DFT results

## monoclinic CrNb6 [C2/m]
r2SCAN results
calculated density: 8.455 g/cm^3
⟨d_NN⟩: 2.729 Å
a-axis lattice constant: 10.24 Å
b lattice parameter: 3.236 Å
unit cell dimension c: 7.323 Å
angle β between the conventional lattice vectors a and c: 99.30 deg